First-principles data

PBE predicts that Os5Ta2SiB in Pmc21, orthorhombic has a mass density of 17.83 g/cc, an energy relative to competing phases of 75 meV/atom, a cohesive energy (E_coh) of 7.99 eV/atom and a DOS(E_F) of 0.66 per eV per atom. HSE06 predicts that monoclinic potassium hexabromostannate has a theoretical band gap of 2.82 eV. HSE06 gives Al2W3O12 in Pbcn a theoretical band gap of 6.20 eV. PBE gives CdRh3B in Pm-3m, cubic a net magnetic moment μ of 0.00 μB/atom.